First-principles data

r²SCAN gives Cd3PCl3 (Pm) a v_t (polycrystal) of 1.313 km s⁻¹ and a Debye characteristic temperature from elastic data of 140.4 K.
GGA-PBEsol gives W5Mo4 (P-3m1) (same cell size and shape as Ta4W5) a near-Fermi-level density of states (DOS, window half-width ≈ 0.2 eV) of 0.546 states/eV per atom, a shear modulus (VRH average) of 125.7 GPa, a VRH-averaged elastic modulus E of 321.0 GPa, a single-crystal elastic constant C11 of 404.8 GPa, a single-crystal elastic constant C12 of 154.8 GPa and a single-crystal elastic constant C13 of 163.3 GPa.